First-principles data

[r2SCAN meta-GGA] 4H-SiC, C-on-Si antisite defect next to Cl incorporated on the C sublattice, 4H polytype, charge +1, Cs symmetry, atom: the defect's C, with 3 C as neighbours: single-atom (Einstein) wavenumber (stiffest axis, with all other atoms held) = 737 cm-1, single-atom (Einstein) wavenumber (middle axis, with all other atoms held) = 732 cm-1, single-atom (Einstein) wavenumber (softest axis, with all other atoms held) = 508 cm-1
[r2SCAN meta-GGA] α-quartz SiO2 (space group P3221), P on Si's site next to a vacancy of O, charge -1, C1 symmetry, atom: the defect's P, with 2 O and 1 Si as neighbours: single-atom (Einstein) wavenumber (stiffest axis, with all other atoms held) = 493 cm-1, single-atom (Einstein) wavenumber (middle axis, with all other atoms held) = 478 cm-1, single-atom (Einstein) wavenumber (softest axis, with all other atoms held) = 414 cm-1
[r2SCAN meta-GGA] Si, substitutional N next to a Si vacancy, charge +1, C3v symmetry, atom: the defect's N, with 3 Si as neighbours: single-atom (Einstein) wavenumber (stiffest axis, with all other atoms held) = 609 cm-1, single-atom (Einstein) wavenumber (middle axis, with all other atoms held) = 608 cm-1, single-atom (Einstein) wavenumber (softest axis, with all other atoms held) = 340 cm-1
[r2SCAN meta-GGA] α-Al2O3 (space group R-3c), C on O's site next to C on O's site, charge -1, C1 symmetry, atom: one of the defect's two C, with 1 C and 3 Al as neighbours: single-atom (Einstein) wavenumber (stiffest axis, with all other atoms held) = 825 cm-1, single-atom (Einstein) wavenumber (middle axis, with all other atoms held) = 694 cm-1, single-atom (Einstein) wavenumber (softest axis, with all other atoms held) = 550 cm-1
[r2SCAN meta-GGA] β-Si3N4 (space group P63/m), C incorporated on the N sublattice next to interstitial O, charge 0, Cs symmetry, atom: the defect's C, with 1 O and 3 Si as neighbours: single-atom (Einstein) wavenumber (stiffest axis, with all other atoms held) = 880 cm-1, single-atom (Einstein) wavenumber (middle axis, with all other atoms held) = 788 cm-1, single-atom (Einstein) wavenumber (softest axis, with all other atoms held) = 692 cm-1
[PBEsol at r²SCAN's lattice] wurtzite AlN (space group P63mc), O on N's site next to a vacancy of Al, charge -2, Cs symmetry, atom: the defect's O, with 3 Al as neighbours: single-atom (Einstein) wavenumber (stiffest axis, with all other atoms held) = 614 cm-1
[r2SCAN meta-GGA] baddeleyite-type HfO2, Mg incorporated on the Hf sublattice next to Si incorporated on the Hf sublattice, charge -2, C1 symmetry, atom: the defect's Si, with 4 O as neighbours: single-atom (Einstein) wavenumber (stiffest axis, with all other atoms held) = 648 cm-1, single-atom (Einstein) wavenumber (middle axis, with all other atoms held) = 620 cm-1, single-atom (Einstein) wavenumber (softest axis, with all other atoms held) = 519 cm-1
[PBEsol at r²SCAN's lattice] sinoite (Si2N2O), O-on-N antisite defect next to a vacancy on the Si sublattice, charge -3, C1 symmetry, atom: the defect's O, with 2 Si as neighbours: single-atom (Einstein) wavenumber (stiffest axis, with all other atoms held) = 1037 cm-1